substitutional Ti on an Ga site near the amorphous HfO2/amorphous InGa3Zn2O8 interface (3.0 Å into the amorphous InGa3Zn2O8 from interface 1) was studied in TASK (remark: one site in one model; shallow levels aren't counted), where its charge state stable throughout the band gap of amorphous InGa3Zn2O8 equals 1 e.
oxygen vacancy (V_O) close to the interface between amorphous Al2O3 and amorphous InGa3Zn2O8 (5.2 Å into the amorphous Al2O3 from interface 1) was studied in HISS (remark: one site in one model; shallow levels aren't counted; a lower structure may be missing), where its charge state stable throughout the band gap of amorphous InGa3Zn2O8 equals 2 e.